formula; symmetry; functional; result
Sc5ZrSb6; C2/m; r2SCAN+rVV10; "nearest-neighbour Sc–Sb distance 2.92 angstrom; nearest-neighbour Zr–Sb distance 2.92 angstrom"
Tb₂Mn₃Cu₉P₇; P6̄; r2SCAN; "nearest-neighbour Cu–P distance 2.34 angstrom; nearest-neighbour Mn–P distance 2.48 angstrom; nearest-neighbour Tb–P distance 2.89 angstrom"
Ce₂PdCuSb₄; P4̄m2; r2SCAN+rVV10; "nearest-neighbour Cu–Sb distance 2.68 angstrom; nearest-neighbour Pd–Sb distance 2.68 angstrom; Sb–Sb nearest-neighbor distance 3.09 angstrom; nearest-neighbour Ce–Sb distance 3.23 angstrom"
TaIr5Al4; P4/mmm; r2SCAN; "nearest-neighbour Ir–Al distance 2.56 angstrom; nearest-neighbour Ta–Ir distance 2.82 angstrom"
MgNiNpO₆; C2/c; r2SCAN+U; "nearest-neighbour Ni–O distance 1.87 angstrom; nearest-neighbour Np–O distance 1.96 angstrom; nearest-neighbour Mg–O distance 2.09 angstrom"
SrPdCuAs₂; I4̄m2; r2SCAN; "nearest-neighbour Cu–As distance 2.53 angstrom; nearest-neighbour Pd–As distance 2.53 angstrom; nearest-neighbour Sr–As distance 3.30 angstrom"
Ba₄SrTa₃O₁₂; Im3̄m; r2SCAN; "nearest-neighbour Ta–O distance 1.91 angstrom; nearest-neighbour Sr–O distance 2.31 angstrom; nearest-neighbour Ba–O distance 2.98 angstrom"
La₂BC₂; C2/m; r2SCAN; "nearest-neighbour B–C distance 1.48 angstrom; nearest-neighbour La–C distance 2.52 angstrom"